DFT results

Task: estimate the r²SCAN result for an In atom (with a share of the trapped electrons; neighbours O at 2.10, 2.17 and 2.22 Å; nearest metal Ga at 2.57 Å; 5.11 Å from the defect) at an O vacancy holding one H (charge -1; as H on metal; the missing O was bonded to 1 In, 1 Ga and 2 Zn; nearest metals Zn at 1.9 Å, Zn at 2.1 Å, In at 2.7 Å, Ga at 2.7 Å and Zn at 3.1 Å) in a-InGaZnO4 (remark: such values missed their lab check, which had only other elements; a learned potential made the glass; metals trap two of the electrons, and in HSE06 such forms are almost never as stable as charge +1).
Answer: quadrupole coupling constant C_Q of ¹¹⁵In -337 MHz and η (EFG) 0.64

Task: estimate the HSE06 on r²SCAN geometries result for an In atom (bonded to 5 O; 3.99 Å from the defect) at an O vacancy (charge +2; the missing O was bonded to 3 In; nearest metals In at 2.2 Å, In at 2.9 Å, In at 3.0 Å, Zn at 3.1 Å and Ga at 3.6 Å) in amorphous multicomponent oxide with In, Ga and Zn cations in a mole ratio of 2:1:2 (remark: such values missed their lab check, which had only other elements; a learned potential made the glass).
Answer: quadrupole coupling constant C_Q of ¹¹⁵In -355 MHz

Task: estimate the r²SCAN result for an In atom (bonded to 5 O; 3.03 Å from the defect) at interstitial H (charge +1; as a hydroxyl; nearest metals In at 2.7 Å, In at 2.8 Å, In at 2.8 Å, In at 3.0 Å and In at 3.0 Å) in indium gallium oxide (amorphous, 3 In per 1 Ga) (remark: such values missed their lab check, which had only other elements; a learned potential made the glass; includes a lasting rearrangement of the glass).
Answer: quadrupole coupling constant C_Q of ¹¹⁵In 122 MHz and η (EFG) 0.35

Q: What does HSE06 on r²SCAN geometries give for an In atom (with a share of the trapped electrons; neighbours O at 2.12, 2.12, 2.17 and 2.31 Å; nearest metal Ga at 2.56 Å; 1.72 Å from the defect) at an O vacancy (charge 0; the missing O was bonded to 1 In, 2 Ga and 1 Zn; nearest metals Ga at 1.6 Å, In at 1.7 Å, Ga at 2.1 Å, Zn at 2.5 Å and Zn at 3.6 Å) in amorphous multicomponent oxide with In, Ga and Zn cations in a mole ratio of 1:2:1 (remark: such values missed their lab check, which had only other elements; a learned potential made the glass)?
A: The quadrupole coupling constant C_Q of ¹¹⁵In is -232 MHz and the η (EFG) is 0.80.